Simulation summary

Valence-band holes in trigonal MgInAlF$_{6}$ (space group P312, No. 149) was studied in HSE06 + SOC, where its absolute Seebeck coefficient S(T = 600 K) at doping level N = 1e+18 cm⁻³ equals 721 μV K⁻¹, its absolute Seebeck coefficient S(T = 600 K) at doping level N = 1e+19 cm⁻³ equals 523 μV K⁻¹, its absolute Seebeck coefficient S(T = 600 K) at doping level N = 1e+20 cm⁻³ equals 327 μV K⁻¹ and its absolute Seebeck coefficient S(T = 600 K) at doping level N = 1e+21 cm⁻³ equals 150 μV K⁻¹.

Electrons in LaAlTeO6 (space group P-31c) was studied in r2SCAN + SOC, where its absolute Seebeck coefficient S(T = 600 K) at doping level N = 1e+18 cm⁻³ equals -553 μV K⁻¹, its absolute Seebeck coefficient S(T = 600 K) at doping level N = 1e+19 cm⁻³ equals -356 μV K⁻¹, its absolute Seebeck coefficient S(T = 600 K) at doping level N = 1e+20 cm⁻³ equals -174 μV K⁻¹ and its absolute Seebeck coefficient S(T = 600 K) at doping level N = 1e+21 cm⁻³ equals -66 μV K⁻¹.